r2SCAN+SOC run on YAu2Al3 (space group P6/mmm), neutral Au interstitial, 54-atom cell, from the pure elements finished: formation energy = -0.11 eV
PET-OMat-S (machine-learned potential) run on Ir7Ta (space group Fm-3m), neutral Ta on the Ir site (next to 12 Ir), 32-atom host supercell, Ta-rich regime finished: formation energy = -2.65 eV
SevenNet-l3i5 (machine-learned potential) run on ordered ZnSe0.4Te0.6 (space group Imm2), neutral Zn monovacancy (next to 3 Se and 1 Te), relative to the pure elements, supercell of 30 atoms finished: formation energy = 2.03 eV
r²SCAN run on AgScCs2F6 (space group Fm-3m), neutral Ag monovacancy, relative to the pure elements, supercell of 40 atoms finished: formation energy = 1.70 eV
vdW-DF-cx run on AuLaS2 (space group Pbcm), neutral Cu interstitial, relative to the pure elements, supercell of 32 atoms (remark: doubtful: it includes the strain energy of another functional's geometry) finished: formation energy = 1.34 eV
r2SCAN+rVV10 run on ordered BeZn2S0.5Se2.5 (space group P3m1), neutral S on the Se site (site 4 of 5), relative to the pure elements, supercell of 48 atoms finished: formation energy = -0.54 eV
LDA run on ordered Ti2Ga0.5Al0.5N (space group P-6m2), neutral Al on the Ti site (site 2 of 2), relative to the pure elements, supercell of 32 atoms (remark: doubtful: it includes the strain energy of another functional's geometry) finished: formation energy = 2.16 eV
MACE-MPA-0 (machine-learned potential) run on MnGaGe (space group I4/mmm), neutral Ga vacancy, 30-atom cell, from the pure elements finished: formation energy = 1.52 eV
N12 run on Cu5Ag (space group P4/mmm), neutral Cu monovacancy (site 1 of 3), 54-atom host supercell, Ag-rich regime (remark: doubtful: it includes the strain energy of another functional's geometry) finished: formation energy = 1.27 eV
HSE06 run on UOSe (space group P4/nmm), neutral Se monovacancy, relative to the pure elements, supercell of 24 atoms (remark: doubtful: it includes the strain energy of another functional's geometry) finished: formation energy = 3.03 eV
optPBE-vdW run on Ni7B3 (space group P6_3mc), neutral B on the Ni site (site 2 of 3), 40-atom host supercell, Ni-rich regime (remark: doubtful: it includes the strain energy of another functional's geometry) finished: formation energy = 2.45 eV
r²SCAN run on WRuCu2Al6 (space group Amm2), neutral Ru-on-Al antisite (site 1 of 6), 30-atom cell, from the pure elements finished: formation energy = 0.37 eV
r²SCAN run on NbGeTe4, neutral Te monovacancy (next to 2 Nb and 3 Te) in a sheet, relative to the pure elements, supercell of 36 atoms (remark: doubtful: it includes the strain energy of another functional's geometry) finished: formation energy = 0.23 eV
r²SCAN run on ordered Cd0.75Zn0.25S0.125Se0.875 (space group P3m1), neutral S on the Se site (site 1 of 7), relative to the pure elements, supercell of 48 atoms finished: formation energy = -0.02 eV
PET-OMAD-S+D3(BJ) (machine-learned potential) run on Pd2S3 (space group Pmmn), neutral H interstitial, 30-atom host supercell, Pd-rich regime finished: formation energy = 0.21 eV
TPSS run on BaLaPd2As2 (space group P-3m1), neutral O interstitial, 24-atom cell, from the pure elements (remark: doubtful: it includes the strain energy of another functional's geometry) finished: formation energy = -2.45 eV
LDA run on VTaCu6Te8 (space group P-4m2), neutral Cu monovacancy (site 1 of 3), relative to the pure elements, supercell of 32 atoms (remark: doubtful: it includes the strain energy of another functional's geometry) finished: formation energy = 1.06 eV
PET-OMat-S (machine-learned potential) run on Ga2Ba3 (space group P4/mbm), neutral H interstitial, 40-atom host supercell, Ba-rich regime finished: formation energy = -0.73 eV
r2SCAN+rVV10 run on Zn2Ni9Sb (space group P4/mmm), neutral Zn monovacancy, relative to the pure elements, supercell of 48 atoms (remark: doubtful: it includes the strain energy of another functional's geometry) finished: formation energy = 2.62 eV
PET-OMat-S+D3(BJ) (machine-learned potential) run on Ag9BS6 (space group P1), neutral Ag monovacancy (site 9 of 9), relative to the pure elements, supercell of 32 atoms finished: formation energy = 0.14 eV
HSE06 run on VNb2Ta2N5 (space group P-6m2), neutral N interstitial, relative to the pure elements, supercell of 40 atoms (remark: doubtful: it includes the strain energy of another functional's geometry) finished: formation energy = 4.19 eV
PBEsol run on TiMnRuSi (space group F-43m), neutral Ti-on-Mn antisite, 32-atom cell, from the pure elements finished: formation energy = 0.40 eV
PBEsol run on ordered Ta0.5Nb0.5Mo2P3 (space group P-6m2), neutral Mo on the Nb site, relative to the pure elements, supercell of 48 atoms finished: formation energy = 0.61 eV
r²SCAN run on NiPt9Ta2 (space group P4/mmm), neutral Ta monovacancy, relative to the pure elements, supercell of 24 atoms finished: formation energy = 3.32 eV